DFT results

cubic perovskite potassium vanadium trifluoride by r2SCAN+U -> calculated VBM–CBM gap 2.79 eV
Pt₂AsO₆ in P4₂/mnm by r²SCAN -> Vzz(As) -1.95 ×10²¹ V/m², As quadrupolar asymmetry parameter ηQ 0.02, magnitude of the As quadrupole coupling constant 14.7 MHz, highest pure quadrupole resonance frequency of arsenic 7.35 MHz
Zr₂Pd₉Te in P4/mmm by r²SCAN -> interband ε2 at 3 eV 16, interband ε2 at 5 eV 8.9
Pb2O3 in Pmn21 by HSE -> calculated VBM–CBM gap 0.91 eV
Rb₂Ag₂ZrS₄ in C222 by r2SCAN+rVV10 shifted to the HSE06 gap -> photon energy at which the direct absorption coefficient reaches 1 μm⁻¹ 3.46 eV, calculated onset energy in excess of the band gap Eg 0.50 eV, photon energy at which the direct absorption coefficient reaches 10 μm⁻¹ 3.84 eV, direct-transition absorption coefficient α(589 nm) 0.00 per μm, ideal solar cell efficiency for a 0.5 μm thick absorber with direct absorption only 1.2 %
RhPtGe₂ in Pmn2₁ by r²SCAN -> calculated band gap with SOC 0.00 eV
AgTe2F9 in P-1 by HSE -> calculated direct gap Eg^dir 5.52 eV, calculated band gap with SOC 5.28 eV, calculated SOC-corrected minimum direct gap 5.30 eV
MgPd₆Pt in Fm3̄m by r²SCAN -> Pd 4d orbital occupancy per atom 9.4, occupied Pd 4d band center relative to the Fermi level -2.64 eV, Pt 5d orbital occupancy per atom 8.9, occupied Pt 5d band center relative to the Fermi level -3.09 eV
UFe₄Al₈ in I4/mmm by r²SCAN -> magnitude of the U spin magnetic moment with spin-orbit coupling 1.95 μB, total spin moment M_spin with spin–orbit coupling (SOC) 1.93 μB per formula unit
LaMg₂Al in Cmcm by r²SCAN -> 400–700 nm absorption cross section per volume of a sphere in water in the small-particle limit 16 μm²/μm³, 700–1350 nm absorption cross section per volume of a sphere in water in the small-particle limit 3.3 μm²/μm³
BaNiCuGa in R3m by r²SCAN -> L* value 79, CIE a* -2, CIELAB b* (+ yellow, − blue) 7, CIELAB chroma C* 7
Ti₄AgC₃ in P6₃/mmc by r²SCAN -> interband ε2 at 0.5 eV 65, interband ε2 at 0.75 eV 38, interband ε2 at 1 eV 46, interband ε2 at 1.25 eV 32, interband ε2 at 1.5 eV 23, interband ε2 at 2 eV 16
silver tantalate (AgTaO₃) in Pnma by r²SCAN -> Ag 4d orbital occupancy per atom 9.9, silver 4d band centre (filled states only, valence band top at zero) -1.24 eV, Ta 5d orbital occupancy per atom 2.3, tantalum 5d band centre (filled states only, valence band top at zero) -4.58 eV, O 2p orbital occupancy per atom 5.0, oxygen 2p band centre (filled states only, valence band top at zero) -3.13 eV
Mn4Nb2O9 in P-3c1 by r2SCAN+U -> 11 component of the elastic stiffness tensor in Voigt notation 251 GPa, 12 component of the elastic stiffness tensor in Voigt notation 137 GPa, 13 component of the elastic stiffness tensor in Voigt notation 98.6 GPa, 33 component of the elastic stiffness tensor in Voigt notation 231 GPa, 44 component of the elastic stiffness tensor in Voigt notation 43.9 GPa, 14 component of the elastic stiffness tensor in Voigt notation 9.7 GPa
TlIBr3 in P-1 by r2SCAN+rVV10 -> average volume per atom 33.7 Å³/atom
BiInTa2O8 in P-1 by r²SCAN -> 11 component of the elastic stiffness tensor in Voigt notation 277 GPa, 12 component of the elastic stiffness tensor in Voigt notation 101 GPa, 13 component of the elastic stiffness tensor in Voigt notation 110 GPa, 22 component of the elastic stiffness tensor in Voigt notation 225 GPa, 23 component of the elastic stiffness tensor in Voigt notation 91.5 GPa, 33 component of the elastic stiffness tensor in Voigt notation 233 GPa